{"compound": "La13Nd6O28", "space_group": "P-3m1", "method": "r2SCAN, for its lowest face", "surface energy [J/m²]": 0.34, "work function [eV]": 2.87}
{"compound": "Ac₂C₂N", "space_group": "C2/m, #12", "method": "r2SCAN+rVV10, for its lowest face", "surface energy [J/m²]": 0.77, "work function [eV]": 1.91}
{"compound": "Hf₃Si₄AsTe", "space_group": "Cmcm, #63", "method": "r2SCAN, for its lowest face", "surface energy [J/m²]": 0.33, "work function [eV]": 4.87}
{"compound": "La₄Ni₃Ir", "space_group": "Pmm2, #25", "method": "r2SCAN, for its lowest face", "surface energy [J/m²]": 0.62, "work function [eV]": 2.34}
{"compound": "Ta₈N₁₃", "space_group": "Pmm2, #25", "method": "r2SCAN, for its lowest face", "surface energy [J/m²]": 1.30, "work function [eV]": 3.80}
{"compound": "Nb₂O₅", "space_group": "I4/m, #87", "method": "r2SCAN, for its lowest face", "surface energy [J/m²]": 0.37, "ionisation energy of the face [eV]": 8.25}
{"compound": "NaNb₆Ge₆Sb₆", "space_group": "P4/nmm, #129", "method": "r2SCAN+rVV10, for its lowest face", "surface energy [J/m²]": 0.23, "work function [eV]": 2.70}
{"compound": "K₅As₄", "space_group": "P1, #1", "method": "r2SCAN+rVV10, for its lowest face", "surface energy [J/m²]": 0.15, "work function [eV]": 2.31}
{"compound": "CsZr₉Bi₆N₆", "space_group": "P31m, #157", "method": "r2SCAN, for its lowest face", "surface energy [J/m²]": 0.22}
{"compound": "CsZr8W44Bi8", "space_group": "P4/mmm", "method": "PBEsol, for its lowest face", "surface energy [J/m²]": 0.14, "work function [eV]": 1.72}
{"compound": "Sr₂V₂AsO₃", "space_group": "P2/c, #13", "method": "r2SCAN, for its lowest face", "surface energy [J/m²]": 1.10, "work function [eV]": 3.20}
{"compound": "Ca₂NdAg₂", "space_group": "P4/mbm, #127", "method": "r2SCAN, for its lowest face", "surface energy [J/m²]": 0.75, "work function [eV]": 3.11}